First-principles data

Compound; System; Method; Remark; Result
W(110), with half a layer of O in threefold hollows (2×1); "reaction HfCp(NMe2)3 → C11H22HfN3* + H* (by C-H scission, on the surface's metal atoms; HfCp(NMe2)3 = (cyclopentadienyl)tris(dimethylamido)hafnium), 1.13 nm² cell, gas at 10 Pa"; transition-state theory on optB88-vdW//r2SCAN+rVV10; "r2SCAN+rVV10 missed its lab check on sticking probabilities; assumes that the H is carried off; crowded by its periodic images; with estimated vibrations"; "common logarithm of the net per-site reaction rate in s⁻¹ at 150 °C, competition from other reactions ignored -1.0; common logarithm of the net per-site reaction rate in s⁻¹ at 250 °C, competition from other reactions ignored -2.2; common logarithm of the net per-site reaction rate in s⁻¹ at 350 °C, competition from other reactions ignored -3.0; common logarithm of the net per-site reaction rate in s⁻¹ at 450 °C, competition from other reactions ignored -3.5"
non-crystalline SiO2 with 4.1 surface OH groups per square nanometer; "reaction CHO2* + H2 → HCOOH + H* at a full inhibitor layer of HCOOH (bound by HCOOH + OH* → CHO2* + H2O; 4.1 per nm²), at a gas pressure of 10 Pa, in a 1.45 nm² simulation cell"; transition-state theory on optB88-vdW//r2SCAN+rVV10; "r2SCAN+rVV10 missed its lab check on layers' densities and losses; one patch of a glass that a learned potential made; the loss may only thin the layer; the slab has a lower form"; "common logarithm of the net per-site reaction rate in s⁻¹ at 150 °C, competition from other reactions ignored -12.8; common logarithm of the net per-site reaction rate in s⁻¹ at 250 °C, competition from other reactions ignored -10.0; common logarithm of the net per-site reaction rate in s⁻¹ at 350 °C, competition from other reactions ignored -8.1; common logarithm of the net per-site reaction rate in s⁻¹ at 450 °C, competition from other reactions ignored -6.8"
clean Ru(0001) surface; "reaction SiH2(NEt2)2 → SiH(NEt2)2* + H* (SiH2(NEt2)2 = bis(diethylamino)silane) at a full inhibitor layer of (dimethylamino)trimethylsilane (bound by SiMe3(NMe2) → SiC5H14N* + ½ H2; 1.9 per nm²), less one molecule per cell,, at a gas pressure of 10 Pa, in a 1.57 nm² simulation cell"; transition-state theory on rev-vdW-DF2//r2SCAN+rVV10; "not checked against measurements; assumes that the H is carried off; the inhibitors move aside, over an unknown barrier; with estimated vibrations"; "common logarithm of the net per-site reaction rate in s⁻¹ at 150 °C, competition from other reactions ignored 4.3; common logarithm of the net per-site reaction rate in s⁻¹ at 250 °C, competition from other reactions ignored 4.2; common logarithm of the net per-site reaction rate in s⁻¹ at 350 °C, competition from other reactions ignored 4.2"
non-crystalline Al2O3 with 7.2 surface OH groups per square nanometer; "reaction O-H* + MoF6 → O-MoF5* + HF at a full inhibitor layer of bis(dimethylamino)dimethylsilane (bound by SiMe2(NMe2)2 + H* → SiC4H12N* + C2H7N; 1.8 per nm²), at a gas pressure of 10 Pa, in a 1.11 nm² simulation cell"; transition-state theory on r2SCAN+rVV10; "not checked against measurements; from a constrained structure, not a true saddle; one patch of a glass that a learned potential made; the slab has a lower form; the top may be a constrained point on the way into the layer; with estimated vibrations"; "common logarithm of the net per-site reaction rate in s⁻¹ at 250 °C, competition from other reactions ignored 0.4; common logarithm of the net per-site reaction rate in s⁻¹ at 400 °C, competition from other reactions ignored 0.2; common logarithm of the net per-site reaction rate in s⁻¹ at 550 °C, competition from other reactions ignored 0.1"
amorphous HfO2 with 6.7 OH per nm²; "reaction O-H* + HfI4 → O-HfI3* + HI at a full inhibitor layer of ethanol (bound by EtOH + OH* → C2H5O* + H2O; 5.9 per nm²), 1.19 nm² cell, gas at 10 Pa"; transition-state theory on ωB97M-V//r2SCAN+rVV10; "not checked against measurements; a lower path may exist; an unconfirmed saddle; one patch of a glass that a learned potential made; the separated products may be too high; with estimated vibrations"; "common logarithm of the net per-site reaction rate in s⁻¹ at 150 °C, competition from other reactions ignored 3.7; common logarithm of the net per-site reaction rate in s⁻¹ at 250 °C, competition from other reactions ignored 2.8; common logarithm of the net per-site reaction rate in s⁻¹ at 350 °C, competition from other reactions ignored 2.1"
clean TiN(100); "reaction HfCl4 → HfCl3* + Cl* at a full inhibitor layer of ethanol (bound by EtOH → C2H5O* + ½ H2; 6.7 per nm²), at a gas pressure of 10 Pa, in a 1.78 nm² simulation cell"; transition-state theory on r2SCAN+rVV10; "not checked against measurements; from a constrained structure, not a true saddle; the top may be a constrained point on the way into the layer; with estimated vibrations"; "common logarithm of the net per-site reaction rate in s⁻¹ at 150 °C, competition from other reactions ignored -8.0; common logarithm of the net per-site reaction rate in s⁻¹ at 250 °C, competition from other reactions ignored -6.5; common logarithm of the net per-site reaction rate in s⁻¹ at 350 °C, competition from other reactions ignored -5.6"
clean TiSi2(001) with the C54 structure; reaction MoOCl4 → MoOCl2* + Cl* + Cl* (in which further bonds part too), at a gas pressure of 10 Pa, in a 1.57 nm² simulation cell; transition-state theory on optB88-vdW//r2SCAN+rVV10; "r2SCAN+rVV10 missed its lab check on sticking probabilities; a lower, reacted state exists; an upper limit; no saddle was found; other bonds change too; the slab has a lower form"; "common logarithm of the net per-site reaction rate in s⁻¹ at 150 °C, competition from other reactions ignored 4.2; common logarithm of the net per-site reaction rate in s⁻¹ at 250 °C, competition from other reactions ignored 4.2; common logarithm of the net per-site reaction rate in s⁻¹ at 350 °C, competition from other reactions ignored 4.1; common logarithm of the net per-site reaction rate in s⁻¹ at 450 °C, competition from other reactions ignored 4.1"
amorphous Si3N4 with surface densities of 4.3 NH2 and 4.3 NH per nm²; "reaction Ru(dmbd)(CO)3 → Ru(dmbd)(CO)2* + CO (Ru(dmbd)(CO)3 = tricarbonyl(2,3-dimethylbutadiene)ruthenium) at a full inhibitor layer of acetylacetone (enol) (bound by Hacac + NH2* → C5H7O2* + NH3; 3.4 per nm²), at a gas pressure of 10 Pa, in a 1.16 nm² simulation cell"; transition-state theory on rev-vdW-DF2//r2SCAN+rVV10; "not checked against measurements; a structure isn't fully relaxed; from a constrained structure, not a true saddle; its edge-sharing tetrahedra may be unusually reactive; one patch of a glass that a learned potential made; the final products' energy is unknown; the slab has a lower form; with estimated vibrations"; "common logarithm of the net per-site reaction rate in s⁻¹ at 150 °C, competition from other reactions ignored -87.6; common logarithm of the net per-site reaction rate in s⁻¹ at 250 °C, competition from other reactions ignored -70.9; common logarithm of the net per-site reaction rate in s⁻¹ at 350 °C, competition from other reactions ignored -59.6"